Simulation summary

- tetragonal La6YS8 (I4/mmm), neutral vacancy on the S sublattice (5-fold site), supercell size: 30 atoms, reference: pure elements: DFT-PBEsol formation energy E_f 4.84 eV
- YbNi4P2 (P42/mnm), neutral Ni-on-P antisite, 28-atom cell, from the pure elements: DFT-r2SCAN formation energy E_f 2.90 eV